Calculated properties

compound & symmetry & case & method & remark & result \\
\hline
reaction Cu(O$_{2}$CH)$_{2}$(g) + e⁻ → Cu(O$_{2}$CH)(g) + O$_{2}$CH⁻(g) & - & - & ωB97M-V//ωB97X-D3(BJ) & not checked against measurements & thermochemical onset at 0 K 0.04 eV \\
surface reaction BF(ads) → B(ads) + F(ads) on Mo(321) & - & - & harmonic transition-state theory on rev-vdW-DF2 & this method missed its lab check on barriers & lg(k$_{fwd}$/s⁻¹) at 200 °C 5.9; lg(k$_{fwd}$/s⁻¹) at 300 °C 7.0; lg(k$_{fwd}$/s⁻¹) at 400 °C 7.9; common logarithm of the rate constant of the back reaction in s⁻¹ per site, at 300 °C and unit coverages 3.4 \\
HfSiO4 & I41/amd & Ge on Hf's site & G₀W₀@r²SCAN + r²SCAN relaxation energies & the host's gap may be too narrow; not converged with the cell's size; not checked against measurements & trap level E$_{t}$ − E$_{v}$ (0/-2) 4.22 eV \\
ordered Hf$_{0.5}$Zr$_{0.5}$O$_{2}$ & No. 7 & manganese replacing hafnium (Mn$_{\mathrm{Hf}}$), an ordered alloy, in its lowest form at each charge & r2SCAN & not checked against measurements & relaxation volume for q = -1, E$_{F}$ at the VBM -1.8 Å3; relaxation volume in charge state -1 with the Fermi level at the conduction band minimum -3.9 Å3 \\
2H-MoSe$_{2}$ & - & gallium replacing molybdenum (Ga$_{\mathrm{Mo}}$), with the pure elements as reservoirs & r²SCAN+rVV10 with HSE06 band edges & not checked against measurements & energy of defect formation with the Fermi level at the gap centre 3.74 eV; defect charge state q (E$_{F}$ at midgap) -1 e \\
diamond-structure Si (Fd-3m) in which Al replaces 1.85% of the atoms (N_Al = 9.2×10²⁰ cm⁻³) & - & periodic array of neutral dopants, at the undoped r2SCAN lattice, no spin-orbit coupling & TASK on r²SCAN geometries & not checked against measurements & Fermi level penetration into the valence band (rigid bands of the pure host, same hole density) 0.323 eV; rigid-band density of states at the Fermi level of the undoped host at the same hole concentration 4.5e+21 per eV per cm³ \\
gas-phase reaction GaMe2(NHEt) → GaMe2(NH2) + C2H4 & - & - & CCSD(T)//PBE0-D3(BJ) & not checked against measurements; a lower saddle may have been missed & ΔH‡ (298 K), one step 291.1 kJ/mol \\
rock salt-type Al$_{0.75}$Sc$_{0.25}$N:Y (8.33% of cations) & - & stress-free, one quasi-random Al32Sc12Y4N48 cell & r²SCAN+rVV10 & - & average Bader charge of Al 2.52 e; average Bader charge of Sc 1.89 e; average Bader charge of Y 1.96 e; average Bader charge of N -2.31 e \\
diamond (C) & - & substitutional rhodium impurity (Rh$_{\mathrm{C}}$) & DD-RSH-CAM & - & q$_{max}$ (stable charge states) 1 e; lowest value of q among the stable charge states -1 e \\
tetragonal (P42/nmc) ZrO$_{2}$:Al with Al at a cation-site fraction of 6.25% and compensating V_O at an O-site fraction of 1.56% & - & clamped to the polar phase's (001) plane at +1% biaxial strain, in its own lowest orientation, one quasi-random Zr30Al2O63 cell & r²SCAN+rVV10 & this method missed its lab check; the tetragonal cell is distorted, and is tetragonal only on average & ΔE relative to the polar Pca2_1 film -0.7 meV per formula unit \\
anatase (TiO$_{2}$) & - & iron replacing titanium (Fe$_{\mathrm{Ti}}$), charge 0, spin 2, about D2d symmetry, nucleus: Ti with 6 O at 1.89 to 2.01 Å, 3.78 Å from the atom with the most spin, mean of 4 alike & HSE06 & - & integrated spin magnetization in the atom's Voronoi volume 0.014 electrons; s-orbital spin population in the atom's PAW sphere 0.001 electrons; net p-electron spin within the atom's projector augmented-wave sphere 0.001 electrons; d-projected spin magnetization within the atom's PAW sphere 0.015 electrons \\
H-covered 4H-SiC(0001) surface with steps one bilayer high & - & reaction H* + H* → H2(g) (recombinative desorption) at an atom of a step's edge and a top atom bonded to it (C-H and Si-H), 2.62 nm² cell & HSE06-D3(BJ)//r²SCAN+rVV10 & not checked against measurements & reaction energy to the separated products 3.12 eV; reaction energy to the adsorbed products, before desorption 2.96 eV; desorption energy of the volatile product 0.16 eV \\
fully strained (unrelaxed in-plane) epitaxial Pd layer on Ag(110) & - & - & PBEsol & the same calculation in r2SCAN+rVV10 missed its lab check on wetting & ΔE per atom for adding monolayer 1 from unstrained bulk metal (< 0 for wetting) 0.33 eV; ΔE per atom for adding monolayer 2 from unstrained bulk metal 0.15 eV; ΔE per atom for adding monolayer 3 from unstrained bulk metal 0.08 eV; surface energy change Δγ at 1 ML, with the film metal referenced to its bulk 0.46 J/m²; energy released per atom on forming the first monolayer from free gas-phase atoms (positive if exothermic) 4.11 eV; burial energy per atom of the first monolayer, below the substrate's top layer -0.38 eV \\
single Sb adatom on uncoated AlN(10$\bar{1}$0) & - & unreacted with the surface & PBEsol & the same calculation in r2SCAN+rVV10 missed its lab check & adatom binding energy E$_{b}$, free-atom reference (positive = bound) 2.43 eV \\
oxygen vacancy occupied by one hydrogen atom in low-density amorphous InGaZnO$_{4}$ (ρ = 4.75 g/cm³) & - & charge 0, with H bonded to Ga at 1.59 Å, In at 2.25 Å, and 2.66 Å from the nearest O & r2SCAN & a learned potential made the glass & net Bader charge of H -0.45 e \\
Ti(N(CH3)2)4 adsorbed on Si-terminated C54-TiSi2(111) precovered with 17.6 Ti per nm² & - & 1.82 nm² cell & rev-vdW-DF2 & the program warned about an electronic state & r$_{max}$(C–N), adsorbate-internal bonds 1.48 Å \\